1. α-Ga2O3 (R-3c) with 1.56 at.% of the Ga sublattice occupied by Ti (6.5×10^20 cm^-3), periodic array of neutral dopants, at the undoped r2SCAN lattice, site symmetry 1, no spin-orbit coupling: TASK on r2SCAN geometries (remark: not checked against measurements; another form is close in energy, and other methods may prefer it) mean energy of the third-lowest minority-spin Ti d level in the conduction band (above the valence band edge) 7.94 eV, bottom of the third-lowest minority-spin Ti d level in the conduction band (above the valence band edge) 7.86 eV, top of the third-lowest minority-spin Ti d level in the conduction band (above the valence band edge) 8.05 eV, filling of the third-lowest minority-spin Ti d level in the conduction band 0.0 %, share on Ti of the third-lowest minority-spin Ti d level in the conduction band 33 %